Compound & System & Method & Remark & Result \\
\hline
SiOCN (amorphous, 11 at% H, model formula Si40O40N18C10H14) & reaction Si-C + HCl → Si-Cl + H-C of one molecule with one Si-C bond, bare network before the molecule enters, at one typical 1.88 Å bond between the target Si center with 2 O and 2 C ligands and a leaving C connected to 2 H and 2 Si at 106, 107 and 120 degrees to that bond & r²SCAN+rVV10 & the glass is a bond-switching model & QTAIM charge of the attacked Si center 3.00 e; Bader charge on the leaving C atom -1.45 e \\
B- and P-doped silica glass with B:P:Si = 3:2:14 (simulated as Si28B6P4O75) & reaction Si-O + H2S → Si-SH + H-O of one molecule with one Si-O bond, prior to gas exposure, at one typical 1.62 Å bond between the Si to be attacked (bound to 4 O) and the leaving O (bound to 2 Si, bond angle 143°) & r²SCAN+rVV10 & the glass is a bond-switching model & QTAIM charge of the attacked Si center 3.27 e; Bader charge on the leaving O atom -1.63 e \\
non-crystalline HfSiO4 & reaction Si-O + CH3OH → Si-OCH3 + H-O of one molecule with one Si-O bond, at one 1.59 Å bond picked for a low product, with the attacked Si bonded to 4 O, and the leaving O to 1 Si and 1 Hf at an angle of 103° to the bond, before the molecule comes & r²SCAN+rVV10 & a learned potential made the glass & QTAIM charge of the attacked Si center 3.23 e; Bader charge on the leaving O atom -1.45 e \\
silicon-rich amorphous SiN:H containing 13 at.% hydrogen (modeled as Si52N56H16) & reaction Si-N + HCl → Si-Cl + H-N of one molecule with one Si-N bond, at one 1.76 Å bond picked for a low transition state, with the attacked Si bonded to 3 N and 1 Si, and the leaving N to 3 Si at angles of 106° and 117° to the bond, before the molecule comes & r²SCAN+rVV10 & the glass is a bond-switching model & QTAIM charge of the attacked Si center 2.43 e; Bader charge on the leaving N atom -2.28 e \\
non-crystalline Si2N2O & reaction Si-N + HCl → Si-Cl + H-N of one molecule with one Si-N bond, product, from one representative scissile bond (1.7 Å) with the attacked Si centre bound to 4 N and the leaving-group N bound to 3 Si at 111° and 116° to the scissile bond & r²SCAN+rVV10 & a learned potential made the glass; the molecule splits at another bond first; the attacked bond doesn't fully break & QTAIM charge of the attacked Si center 3.10 e; Bader charge on the leaving N atom -2.00 e; atoms-in-molecules (AIM) net charge of the molecule's chlorine -0.73 e; Bader charge of the transferred hydrogen 0.42 e \\
Si32C16O48H32 model of organosilicate glass (SiCOH) in which one bridge in four is CH2 & reaction Si-C + CH3OH → Si-OCH3 + H-C of one molecule with one Si-C bond, single bond site chosen for a low-lying transition state (Si–C, 1.86 Å), Si attacked with 3 O and 1 C bonded, C leaving with 2 H and 2 Si bonded at 108°, 111° and 114° to the bond, geometry before the molecule approaches & r²SCAN+rVV10 & the glass is a bond-switching model & QTAIM charge of the attacked Si center 3.15 e; Bader charge on the leaving C atom -1.45 e \\
SiBCN (amorphous, 8 at% H, model formula Si28B24N54C8H10) & reaction Si-C + CH3OH → Si-OCH3 + H-C of one molecule with one Si-C bond, at one 1.77 Å bond picked for a low product, with the attacked Si bonded to 2 N and 1 C, and the leaving C to 1 B and 2 Si at angles of 110° and 117° to the bond, in the product & r²SCAN+rVV10 & the glass is a bond-switching model; other bonds change too; the molecule splits at another bond first; the attacked bond doesn't fully break & QTAIM charge of the attacked Si center 3.04 e; Bader charge on the leaving C atom -2.09 e; atoms-in-molecules (AIM) net charge of the molecule's oxygen -1.38 e; Bader charge of the transferred hydrogen 0.06 e \\
SiCO glass without hydrogen (carbon content 9 at.%, represented by Si42C10O64) & reaction Si-C + H2S → Si-SH + H-C of one molecule with one Si-C bond, at one 1.93 Å bond picked as typical, with the attacked Si bonded to 2 O and 2 C, and the leaving C to 4 Si at angles of 108°, 111° and 127° to the bond, at the transition state & r²SCAN+rVV10 & the glass is a bond-switching model & QTAIM charge of the attacked Si center 2.85 e; Bader charge on the leaving C atom -2.62 e; atoms-in-molecules (AIM) net charge of the molecule's sulfur 0.05 e; Bader charge of the transferred hydrogen -0.06 e \\
non-crystalline Si4O5N2 & reaction Si-O + H2 → Si-H + H-O of one molecule with one Si-O bond, after reaction at a typical Si–O bond with length 1.62 Å and Si–O–Si angle 124°, attacked Si initially having 3 O and 1 N neighbors, leaving O having 2 Si & r²SCAN+rVV10 & a learned potential made the glass; the attacked bond doesn't fully break & QTAIM charge of the attacked Si center 3.12 e; Bader charge on the leaving O atom -1.48 e; Bader charge q of the attacking H from the incoming molecule -0.67 e; Bader charge of the transferred hydrogen 0.66 e \\
hydrogenated amorphous silicon carbide (SiC:H) with 42% H (modelled as Si40C44H60) & reaction Si-Si + CH3OH → Si-OCH3 + H-Si of one molecule with one Si-Si bond, at one 2.4 Å bond picked for a low transition state and for a low product, with the attacked Si bonded to 3 C and 1 Si, and the leaving Si to 3 C and 1 Si at angles of 96°, 101° and 118° to the bond, with the molecule beside it, before it reacts & r²SCAN+rVV10 & the glass is a bond-switching model & QTAIM charge of the attacked Si center 2.06 e; Bader charge on the leaving Si atom 2.02 e; atoms-in-molecules (AIM) net charge of the molecule's oxygen -1.16 e; Bader charge of the transferred hydrogen 0.60 e \\
non-crystalline ZrSiO4 & reaction Si-O + NH3 → Si-NH2 + H-O of one molecule with one Si-O bond, at one 1.64 Å bond picked for a low transition state, with the attacked Si bonded to 4 O, and the leaving O to 1 Si and 2 Zr at angles of 100° and 137° to the bond, at the transition state & r²SCAN+rVV10 & a learned potential made the glass; other bonds change too & QTAIM charge of the attacked Si center 3.20 e; Bader charge on the leaving O atom -1.28 e; atoms-in-molecules (AIM) net charge of the molecule's nitrogen -1.58 e; Bader charge of the transferred hydrogen 0.58 e \\
amorphous carbon-doped silicon oxide (SiCOH) with a methyl/Si molar ratio of unity (represented by Si22C22O33H66) & reaction Si-CH3 + CH3OH → Si-OCH3 + CH4 of one molecule with one Si-CH3 bond, at the top of the barrier for cleaving one typical 1.84 Å bond between the attacked Si center with 3 O and 1 C ligands and a leaving C connected to 3 H and 1 Si at 110, 111 and 112 degrees to that bond & r²SCAN+rVV10 & the glass is a bond-switching model & QTAIM charge of the attacked Si center 3.20 e; Bader charge on the leaving C atom -0.58 e; atoms-in-molecules (AIM) net charge of the molecule's oxygen -1.33 e; Bader charge of the transferred hydrogen 0.58 e \\
SiOₓ glass (x = 1.75, simulated as Si40O70) & reaction Si-Si + HBr → Si-Br + H-Si of one molecule with one Si-Si bond, at one 2.32 Å bond picked as typical, with the attacked Si bonded to 3 O and 1 Si, and the leaving Si to 2 O and 2 Si at angles of 106°, 106° and 117° to the bond, before the molecule comes & r²SCAN+rVV10 & the glass is a bond-switching model & QTAIM charge of the attacked Si center 2.26 e; Bader charge on the leaving Si atom 1.89 e \\
hydrogenated amorphous silicon, with 10% H (modelled as H12Si108) & reaction Si-Si + CH3OH → Si-OCH3 + H-Si of one molecule with one Si-Si bond, at one 2.38 Å bond picked as typical, with the attacked Si bonded to 4 Si, and the leaving Si to 4 Si at angles of 96°, 110° and 131° to the bond, at the transition state & r²SCAN+rVV10 & a learned potential made the glass; other bonds change too; the highest of 2 saddles & QTAIM charge of the attacked Si center -0.07 e; Bader charge on the leaving Si atom 0.09 e; atoms-in-molecules (AIM) net charge of the molecule's oxygen -1.29 e; Bader charge of the transferred hydrogen -0.12 e \\
amorphous Hf2Si2O5N2 & reaction Si-N + HCl → Si-Cl + H-N of one molecule with one Si-N bond, at one 1.72 Å bond picked as typical, with the attacked Si bonded to 2 O and 2 N, and the leaving N to 3 Si at angles of 109° and 128° to the bond, with the molecule beside it, before it reacts & r²SCAN+rVV10 & a learned potential made the glass; other bonds change too & QTAIM charge of the attacked Si center 3.14 e; Bader charge on the leaving N atom -2.30 e; atoms-in-molecules (AIM) net charge of the molecule's chlorine -0.35 e; Bader charge of the transferred hydrogen 0.31 e \\
non-crystalline Zn2SiO4 & reaction Si-O + NH3 → Si-NH2 + H-O of one molecule with one Si-O bond, in the product, attacked Si[4O] on a representative 1.61 Å bond, leaving O[1Si, 2Zn] at 108° and 143° to the bond & r²SCAN+rVV10 & a learned potential made the glass; other bonds change too; the attacked bond doesn't fully break & QTAIM charge of the attacked Si center 3.19 e; Bader charge on the leaving O atom -1.37 e; atoms-in-molecules (AIM) net charge of the molecule's nitrogen -1.50 e; Bader charge of the transferred hydrogen 0.63 e \\
organosilicate glass (SiCOH) with CH3/Si = 1/3 (Si30C10O55H30 model) & reaction Si-CH3 + HBr → Si-Br + CH4 of one molecule with one Si-CH3 bond, cleavage product of one typical scissile bond (1.83 Å), from attack at Si bearing 3 O and 1 C, leaving-group C attached to 3 H and 1 Si at 110°, 111° and 111° to the original bond & r²SCAN+rVV10 & the glass is a bond-switching model & QTAIM charge of the attacked Si center 3.14 e; atoms-in-molecules (AIM) net charge of the molecule's bromine -0.71 e \\
non-crystalline CaMgSi2O6 & reaction Si-O + HF → Si-F + H-O of one molecule with one Si-O bond, at one 1.6 Å bond picked as typical, with the attacked Si bonded to 4 O, and the leaving O to 1 Si, 1 Mg and 1 Ca at angles of 118° and 144° to the bond, in the product & r²SCAN+rVV10 & a learned potential made the glass; other bonds change too; the molecule splits at another bond first & QTAIM charge of the attacked Si center 3.24 e; Bader charge on the leaving O atom -1.43 e; atoms-in-molecules (AIM) net charge of the molecule's fluorine -0.89 e; Bader charge of the transferred hydrogen 0.61 e \\
boron-doped amorphous silica (4 B per 15 Si, Si30B8O72 supercell) & reaction Si-O + HCl → Si-Cl + H-O of one molecule with one Si-O bond, product structure from scission of a representative 1.61 Å bond in a 144° Si–O–Si bridge, target Si originally bound to 4 O, departing O to 2 Si & r²SCAN+rVV10 & the glass is a bond-switching model & QTAIM charge of the attacked Si center 3.21 e; Bader charge on the leaving O atom -1.46 e; atoms-in-molecules (AIM) net charge of the molecule's chlorine -0.76 e; Bader charge of the transferred hydrogen 0.66 e \\
densified glassy SiO2 & reaction Si-O + HCl → Si-Cl + H-O of one molecule with one Si-O bond, one 1.63 Å bond taken as typical, in a 124° Si–O–Si linkage with 4 O on the attacked Si and 2 Si on the leaving-group O, on reaching the transition state & r²SCAN+rVV10 & the glass is a bond-switching model; the attacked bond doesn't fully break & QTAIM charge of the attacked Si center 3.20 e; Bader charge on the leaving O atom -1.56 e; atoms-in-molecules (AIM) net charge of the molecule's chlorine -0.66 e; Bader charge of the transferred hydrogen 0.61 e \\
non-crystalline Al2SiO5 & reaction Si-O + HCl → Si-Cl + H-O of one molecule with one Si-O bond, at one 1.59 Å bond picked as typical, with the attacked Si bonded to 4 O, and the leaving O to 1 Si and 1 Al at an angle of 143° to the bond, before the molecule comes & r²SCAN+rVV10 & a learned potential made the glass & QTAIM charge of the attacked Si center 3.26 e; Bader charge on the leaving O atom -1.62 e \\
amorphous La2Si2O7 & reaction Si-O + NH3 → Si-NH2 + H-O of one molecule with one Si-O bond, at one 1.62 Å bond picked for a low transition state, with the attacked Si bonded to 4 O, and the leaving O to 1 Si and 2 La at angles of 85° and 125° to the bond, at the transition state & r²SCAN+rVV10 & a learned potential made the glass; other bonds change too; the highest of 3 saddles; a higher saddle may lie on the way & QTAIM charge of the attacked Si center 3.18 e; Bader charge on the leaving O atom -1.45 e; atoms-in-molecules (AIM) net charge of the molecule's nitrogen -1.41 e; Bader charge of the transferred hydrogen 0.64 e \\
porous organosilicate glass (SiCOH) with two methyl groups to three Si (modelled as Si27C18O45H54) & reaction Si-O + CH3OH → Si-OCH3 + H-O of one molecule with one Si-O bond, at one 1.61 Å bond picked as typical, with the attacked Si bonded to 4 O, and the leaving O to 2 Si at an angle of 143° to the bond, before the molecule comes & r²SCAN+rVV10 & the glass is a bond-switching model & QTAIM charge of the attacked Si center 3.27 e; Bader charge on the leaving O atom -1.64 e \\
fluorosilicate glass (SiOF) with 7% F (modelled as Si36F8O68) & reaction Si-O + H2S → Si-SH + H-O of one molecule with one Si-O bond, at one 1.61 Å bond picked as typical, with the attacked Si bonded to 4 O, and the leaving O to 2 Si at an angle of 168° to the bond, in the product & r²SCAN+rVV10 & the glass is a bond-switching model & QTAIM charge of the attacked Si center 3.13 e; Bader charge on the leaving O atom -1.45 e; atoms-in-molecules (AIM) net charge of the molecule's sulfur -0.60 e; Bader charge of the transferred hydrogen 0.66 e \\
amorphous SiO2 (OH/Si = 1/6, modeled as Si36O75H6) & reaction Si-OH + H2S → Si-SH + H2O of one molecule with one Si-OH bond, at one 1.61 Å bond picked for a low transition state, with the attacked Si bonded to 4 O, and the leaving O to 1 H and 1 Si at an angle of 125° to the bond, in the product & r²SCAN+rVV10 & the glass is a bond-switching model & QTAIM charge of the attacked Si center 3.14 e; atoms-in-molecules (AIM) net charge of the molecule's sulfur -0.67 e \\